First-principles data

monoclinic hafnium(IV) oxide (P2_1/c), (In_Hf + Lu_Hf) complex, charge -1, spin 1/2, about C1 symmetry, nucleus: Lu with 7 O at 2.15 to 2.30 Å, part of the defect, 2.23 Å from the atom with the most spin by DD-PBE0 on HSE06 geometries (remark: this charge is never the stable one; the isotropic part lacks core polarization) => isotropic ¹⁷⁵Lu hyperfine coupling a -33.1 MHz, axial ¹⁷⁵Lu hyperfine coupling b (A∥ = a + 2b) 1.26 MHz